Cr$_{3}$V$_{7}$Si$_{6}$ [P-62m, hexagonal]
functional: GGA-PBE
average volume per atom: 13 Å3/atom

ordered In$_{0.5}$Sc$_{0.5}$N [Pna2$_{1}$, orthorhombic]
functional: GGA-PBEsol
average volume per atom: 15 Å3/atom